Simulation summary

perovskite CaTiO3 with 4 La for Ca and 4 Al for Ti in 8 formula units (one quasi-random cell, stress-free, space group P1) was studied in r2SCAN+rVV10 (remark: not checked against measurements), where its effective co-ordination number of lanthanum equals 10.1, its largest deviation of La from its ideal lattice site equals 0.13 Å, its average bond length d_av of Ti equals 1.940 Å, its shortest Ti bond length equals 1.880 Å, its effective co-ordination number of titanium equals 5.9 and its largest deviation of Ti from its ideal lattice site equals 0.08 Å.
Within r2SCAN+rVV10, rutile TiO2 with 2 La_Ti and 1 V_O per 8-f.u. cell (most stable configuration found, (101)-oriented film pseudomorphic on MoO2, P1 symmetry) (remark: not checked against measurements; the rutile cell is probably only metastable; the rutile cell is partly reconstructed; for one orientation of the dopants) is found to have an effective co-ordination number of lanthanum of 6.4, a largest deviation of La from its ideal lattice site of 0.67 Å and a largest deviation of O from its ideal lattice site of 0.94 Å.
Within r2SCAN+rVV10, rutile TiO2 with 2 La_Ti and 1 V_O per 8-f.u. cell (film orientation: (001), biaxial strain: -2%, space group: P1, configuration: lowest in energy found) (remark: not checked against measurements; the rutile cell is partly reconstructed) is found to have an effective co-ordination number of lanthanum of 6.2, a largest deviation of La from its ideal lattice site of 0.74 Å and a largest deviation of O from its ideal lattice site of 0.84 Å.
Within r2SCAN+rVV10, La/Ta co-substituted anatase TiO2 with 1 La and 1 Ta on the Ti sublattice per 8 f.u. (stress-free P1 structure, lowest-energy arrangement identified) (remark: not checked against measurements) is found to have an effective co-ordination number of lanthanum of 5.7, a largest deviation of La from its ideal lattice site of 0.16 Å, an average bond length d_av of Ta of 1.971 Å, a shortest Ta bond length of 1.927 Å, an effective co-ordination number of tantalum of 5.9 and a largest deviation of Ta from its ideal lattice site of 0.17 Å.
the tetragonal (P42/nmc) phase of ZrO2 doped with La on 6.25% of cation sites, with 1.56% of the O sites vacant for charge compensation (on a (111) polar-phase template at -1% epitaxial strain, in its own energetically favored orientation, one Zr30La2O63 quasirandom configuration) was studied in r2SCAN+rVV10, where its ECN(La) equals 7.1, its average first-shell bond length of La equals 2.417 Å, its ECN(Zr) equals 6.5, its average first-shell bond length of Zr equals 2.150 Å, its ECN(O) equals 3.3 and its average first-shell bond length of O equals 2.158 Å.
Within r2SCAN+rVV10, monoclinic (P21/c) HfO2 with La on 6.25% of the cation sites, Sc on 6.25% of the cation sites and compensating vacancies on 3.12% of the O sites (stress-free, one quasi-random Hf28La2Sc2O62 cell) is found to have an ECN(La) of 6.9, an average first-shell bond length of La of 2.403 Å, an ECN(Hf) of 6.5, an average first-shell bond length of Hf of 2.123 Å, an ECN(Sc) of 5.7 and an average first-shell bond length of Sc of 2.111 Å.
polar orthorhombic (Pca21) Hf0.5Zr0.5O2 with La on 12.5% of the cation sites and compensating vacancies on 3.12% of the O sites ((001) film at 0% biaxial strain, one quasi-random Hf14Zr14La4O62 cell) was studied in r2SCAN+rVV10, where its ECN(La) equals 7.1, its average first-shell bond length of La equals 2.428 Å, its ECN(Hf) equals 6.6, its average first-shell bond length of Hf equals 2.131 Å, its ECN(Zr) equals 6.3 and its average first-shell bond length of Zr equals 2.132 Å.
Within r2SCAN+rVV10, the antipolar Pbca phase of Hf0.5Zr0.5O2 with La substituted on 6.25% of the cation sites and 1.56% of the O sites vacant for charge compensation (fully relaxed Hf15Zr15La2O63 supercell, one special quasi-random structure) is found to have an ECN(La) of 6.5, an average first-shell bond length of La of 2.388 Å, an ECN(Hf) of 6.8, an average first-shell bond length of Hf of 2.134 Å, an ECN(Zr) of 6.6 and an average first-shell bond length of Zr of 2.146 Å.
Within r2SCAN+rVV10, antipolar orthorhombic (Pbca) ZrO2 with La on 12.5% of the cation sites and compensating vacancies on 3.12% of the O sites, with the dopants filling adjacent cation planes in turn, normal to the polar phase's c axis (fully relaxed Zr28La4O62 supercell) (remark: the antipolar phase is strongly distorted) is found to have an ECN(La) of 7.7, an average first-shell bond length of La of 2.442 Å, an ECN(Zr) of 6.7, an average first-shell bond length of Zr of 2.152 Å, an ECN(O) of 3.4 and an average first-shell bond length of O of 2.168 Å.
monoclinic (P21/c) HfO2 with La on 6.25% of cation sites and F on 3.12% of anion sites (fully relaxed Hf30La2O62F2 supercell, one special quasi-random structure) was studied in r2SCAN+rVV10, where its ECN(La) equals 6.7, its average first-shell bond length of La equals 2.347 Å, its ECN(Hf) equals 6.7, its average first-shell bond length of Hf equals 2.128 Å, its ECN(O) equals 3.4 and its average first-shell bond length of O equals 2.135 Å.
ZrO2 in the tetragonal P42/nmc phase with 6.25% lanthanum and 6.25% niobium substitution on the cation sublattice (on a (001) polar-phase template at -2% epitaxial strain, in its own energetically favored orientation, one Zr28La2Nb2O64 quasirandom configuration) was studied in r2SCAN+rVV10, where its ECN(La) equals 7.9, its average first-shell bond length of La equals 2.408 Å, its ECN(Zr) equals 6.6, its average first-shell bond length of Zr equals 2.147 Å, its ECN(Nb) equals 4.3 and its average first-shell bond length of Nb equals 1.914 Å.
La–Si co-doped polar o-phase ZrO2 (Pca2_1) with La on 6.25% and Si on 3.12% of cation sites, compensated by vacancies on 1.56% of O sites (fully relaxed Zr29La2SiO63 supercell, one special quasi-random structure) was studied in r2SCAN+rVV10, where its ECN(La) equals 7.0, its average first-shell bond length of La equals 2.396 Å, its ECN(Zr) equals 6.4, its average first-shell bond length of Zr equals 2.139 Å, its ECN(Si) equals 4.0 and its average first-shell bond length of Si equals 1.678 Å.